First-principles data

We ran HSE06+D3(BJ) on ordered In0.25Ga0.75Se (P3m1) and found that its calculated width of the largest electronic gap close to EF is 1.433 eV and its calculated highest occupied to lowest unoccupied eigenvalue gap is 1.433 eV.
When Ba3Sr3Pb2SO (I-42m) is calculated with revTPSS (remark: doubtful: it includes the strain energy of another functional's geometry), the formation energy per atom is -1.2 eV/atom.
We ran PBE0@PBE on Na3YIn2S6 (C2/m) and found that its calculated E_gap is 3.8 eV.
We ran r2SCAN meta-GGA on hexagonal NiTe (with +0.5% equibiaxial strain applied parallel to (0001)) and found that its DOS within ~0.4 eV of EF is 0.611 states/eV per atom.
We ran TPSS on orthorhombic Mo2C and found that its DOS within ~0.4 eV of EF is 0.542 states/eV per atom.
When a (001) slab of ZnWO4 (~7 Å thick, outermost O replaced by Se) is calculated with DFT (PBE), the conduction band minimum below the vacuum level is 4.4 eV.
When Al5InP3As3 (Cm) is calculated with DFT (PBE), the formation energy per atom is -0.5 eV/atom.
When an atomically thin sheet of ordered YCI0.5Br0.5 is calculated with DFT (PBE), the workfunction is 4.4 eV.
When C at the N position in BN (I-4m2) (1-in-16 doping, with -2% equibiaxial strain parallel to (001)) is calculated with rSCAN (remark: doubtful), the net μ_spin per cell is 0.153 Bohr magnetons and the largest atomic spin magnetic moment is 0.019 Bohr magnetons.
When a (10-10) slab of CrSb (~10 Å thick, outermost Sb replaced by P) is calculated with DFT (PBE), the calculated E_gap is 0.0 eV.
We ran DFT-LDA on the (010) orthorhombic MgSiN2 surface (12.9 Å slab) (remark: doubtful: it includes the strain energy of another functional's geometry) and found that its surface formation energy is 2.3 J/m^2.
When an atomically thin sheet of BAs (P3m1) (1L) is calculated with GLLB-SC (remark: doubtful), the harmonic average of the effective mass of holes over crystal directions is 0.186 m_0.
When a neutral H interstitial in In3GaAl2N6 (P3m1) (36-atom cell) is calculated with DFT-LDA, the calculated highest occupied to lowest unoccupied eigenvalue gap is 0.000 eV.
When the (110) surface of NaC (I41/acd) (11.8 Å film) is calculated with PBE0@PBE, the calculated minimum direct band gap is 5.180 eV.
We ran DFT (PBE) on ordered Cs0.5Rb0.5NiCl3 (P-6m2) and found that its density is 3.342 g cm⁻³, its avg. NN distance rNN is 2.658 Å, its lattice parameter a is 7.244 Å, its lattice parameter c is 5.996 Å, its average distance from Rb to its 12 nearest neighbors is 3.698 Å and its average distance from Cs to its 12 nearest neighbors is 3.700 Å.
When a neutral O interstitial defect in TiBr3 (R-3) (supercell size: 32 atoms) is calculated with r2SCAN meta-GGA, the spin polarisation near the Fermi level is 90.87 %, the net μ_spin per cell is 6 Bohr magnetons and the largest atomic spin magnetic moment is 0.884 Bohr magnetons.